Simulation summary

Crystal, Symmetry, System, Theory, Result
LaS4V, P2/m, -, PBE+D3(BJ), density 4.537 g/cm³; mean distance to the nearest neighbour 2.370 Å; lattice constant a 4.251 Å; lattice constant b 3.702 Å; lattice constant c 7.532 Å; β of the conventional cell 100.8 °
ordered InTe0.5Se0.25S0.25, P3m1, "P3m1 ordered phase, 12% dissimilar pairs", PBE+D3(BJ), density 5.438 g/cm³; mean distance to the nearest neighbour 2.724 Å; lattice constant a 4.148 Å; lattice constant c 33.84 Å
Ag3O9Sb2Ta, P-3m1, -, DFT-LDA, density 8.354 g/cm³; mean distance to the nearest neighbour 2.107 Å; lattice constant a 5.510 Å; lattice constant c 6.745 Å; mean distance from the Ag site to its 12 nearest neighbours 2.754 Å
Bi2Mg, Cmcm, -, r2SCAN meta-GGA, density 8.584 g/cm³; mean distance to the nearest neighbour 3.107 Å; lattice constant a 3.417 Å; lattice constant b 17.87 Å; lattice constant c 5.602 Å; mean distance from the Mg site to its 12 nearest neighbours 3.295 Å
Re7W3, P3m1, -, r2SCAN meta-GGA, density 20.28 g/cm³; mean distance to the nearest neighbour 2.718 Å; lattice constant a 2.764 Å; lattice constant c 22.96 Å; mean distance from the W site to its 12 nearest neighbours 2.819 Å
ordered MoS1.75Se0.25, R3m, -, DFT (PBE), density 5.047 g/cm³; mean distance to the nearest neighbour 2.423 Å; lattice constant a 6.896 Å; lattice constant c 16.47 Å; mean distance from the Mo site to its 6 nearest neighbours 2.459 Å
ordered NbS0.25Se1.75, P3m1, -, PBE+D3(BJ), density 6.324 g/cm³; mean distance to the nearest neighbour 2.573 Å; lattice constant a 3.407 Å; lattice constant c 24.98 Å; mean distance from the Nb site to its 6 nearest neighbours 2.579 Å
Zr2V, P-6m2, -, DFT (PBEsol), density 6.714 g/cm³; mean distance to the nearest neighbour 2.813 Å; lattice constant a 4.742 Å; lattice constant c 2.964 Å; mean distance from the Zr site to its first shell of neighbours 3.044 Å
AgS, I41/acd, -, DFT (PBEsol), density 6.278 g/cm³; mean distance to the nearest neighbour 2.436 Å; lattice constant a 7.712 Å; lattice constant c 9.956 Å; mean distance from the S site to its 3 nearest neighbours 2.467 Å
ordered Sn0.5Si0.5O2, P321, -, r2SCAN meta-GGA, density 3.004 g/cm³; mean distance to the nearest neighbour 1.743 Å; lattice constant a 5.299 Å; lattice constant c 9.584 Å; mean distance from the Sn site to its 4 nearest neighbours 1.933 Å
HfNbCN, R3m, -, DFT (PBEsol), density 11.00 g/cm³; mean distance to the nearest neighbour 2.221 Å; lattice constant a 3.165 Å; lattice constant c 31.03 Å; mean distance from the Nb site to its 6 nearest neighbours 2.234 Å
Ge3PbSi2, C2221, -, DFT (PBE), density 5.308 g/cm³; mean distance to the nearest neighbour 2.487 Å; lattice constant a 5.884 Å; lattice constant b 17.50 Å; lattice constant c 5.848 Å